Simulation summary

formula  symmetry  system  functional  remark  result
bare α-Al2O3(1-102)  -  surface O atom (bonded to 4 Al; 2.1 Å below the surface's top heavy atom; one of 10 alike)  r2SCAN+rVV10  -  shortest O-Al bond distance 1.82 Å; max. O-Al bond distance 2.02 Å
α-quartz silicon dioxide  -  F–F defect pair (FO–FO), charge -1, spin 1/2, about C1 symmetry, nucleus: F with 1 Si at 1.65 Å, part of the defect, 1.65 Å from the atom with the most spin  HSE06  this charge is never the stable one; in a test radical the isotropic part was over 25% off the all-electron value  ¹⁹F principal hyperfine coupling constant (smallest in magnitude) -28.9 MHz; ¹⁹F hyperfine A-tensor eigenvalue with the second-largest absolute value -39.1 MHz; principal fluorine-19 hyperfine coupling of greatest magnitude 84.8 MHz; core spin-polarization component of the ¹⁹F isotropic HFCC -20.9 MHz
the reaction SiHCl2* → SiHCl* + Cl* on Si-terminated HfSi(210) (axes b < c < a)  -  -  harmonic transition-state theory on rev-vdW-DF2  this method missed its lab check on barriers  base-10 logarithm of the forward reaction rate constant in s⁻¹ at 200 °C 11.8; base-10 logarithm of the forward reaction rate constant in s⁻¹ at 300 °C 12.0; base-10 logarithm of the forward reaction rate constant in s⁻¹ at 400 °C 12.1; common logarithm of the rate constant of the back reaction in s⁻¹ per site, at 300 °C and unit coverages 8.9
zinc-blende aluminium phosphide  F-43m  Be-on-Al substitution (BeAl), charge -1  r2SCAN  -  Be–P interatomic distance (4 closest P neighbours) 2.23 Å; k_stretch(Be–P) for the 4 nearest P atoms 3.4 eV/Å²
elementary step CCHCHC* → 2CHC* on the Ru(10-15) surface  -  -  harmonic transition-state theory on r2SCAN+rVV10//rev-vdW-DF2  the same calculation in rev-vdW-DF2 missed its lab check on barriers  base-10 logarithm of the forward reaction rate constant in s⁻¹ at 200 °C 4.2; base-10 logarithm of the forward reaction rate constant in s⁻¹ at 300 °C 5.8; base-10 logarithm of the forward reaction rate constant in s⁻¹ at 400 °C 6.9; common logarithm of the rate constant of the back reaction in s⁻¹ per site, at 300 °C and unit coverages -1.2
isolated neutral Mg–Mn diatomic system  -  lowest electronic state found, the interaction energy over the bare nuclei's repulsion  scalar-relativistic r2SCAN  not checked against measurements  screening function at an interatomic distance of 1.6 Å 0.00233; screening function at an interatomic distance of 1.8 Å 0.00147; screening function at an interatomic distance of 2 Å 0.000817; screening function at an interatomic distance of 2.2 Å 0.000424; screening function at an interatomic distance of 2.4 Å 0.000220; screening function at an interatomic distance of 2.6 Å 0.000126
antipolar Pbca phase of HfO2 with Cd substituted on 9.38% of the cation sites and 4.69% of the O sites vacant for charge compensation  -  stress-free, one quasi-random Hf29Cd3O61 cell  LDA  not checked against measurements  min(a_pc, b_pc, c_pc) 4.978 Å; intermediate pseudocubic lattice constant 5.050 Å; longest pseudocubic lattice parameter 5.136 Å
Al substituting for Ru at the metastable form of the coincidence interface of RuAl(110) with O-terminated α-quartz SiO2(0001)  -  substituting for Ru 0.6 Å from the interface plane, one antisite atom per 1.26 nm², matched at 10:6 surface cells, rotated by 0°, SiO2 strained by 1.1% and -1%  r2SCAN  not checked against measurements; an idealized interface, with no sites tried inside the SiO2; the partner has distorted; the clean interface may be only metastable; may not be fully relaxed; the host has moments that may be an artifact; the interface was relaxed in a higher electronic state  energy change on moving the solute from a substitutional site in bulk RuAl to the segregation site -1.86 eV
a-In–Ga–Zn–O with cation ratio In:Ga:Zn = 2:1:1  -  O atom (bonded to 3 In and 1 Zn; 2.69 Å from the defect) at an O vacancy holding one H (charge +1; as H on metal; the missing O was bonded to 3 In and 1 Zn; nearest metals In at 1.9 Å, In at 2.5 Å, Zn at 2.6 Å, In at 2.7 Å and In at 3.3 Å)  LAK on r2SCAN geometries  such values missed their lab check; a learned potential made the glass; includes a lasting rearrangement of the glass  ¹⁷O QCC (C_Q) -2.40 MHz
ZnO:Ga (P63mc, [Ga] = 1.2×10²¹ cm⁻³, 2.78% of Zn sites)  -  periodic array of neutral dopants, at the undoped r2SCAN lattice, no spin-orbit coupling  LAK on r2SCAN geometries  the same calculation in HSE06 missed its lab check  Fermi level relative to the valence band maximum 2.589 eV; blue shift of the absorption edge 1.262 eV; electron optical mass 0.469 m0; ħω_p 1.86 eV
an adlayer of NH3 on Ir(111)  -  1.03 nm² cell  RPBE//rev-vdW-DF2  -  adsorption energy per adsorbate averaged over the adlayer, 7.8 per square nanometre, negative if bound 0.05 eV
cubic carbon  Fd-3m  substitutional Nb (NbC)  r2SCAN with HSE06 band edges  less sure for a partly filled d or f shell; the host's gap may be too narrow  (+1/0) charge transition level above the VBM 2.53 eV; (+1/0) charge transition level below the CBM 2.77 eV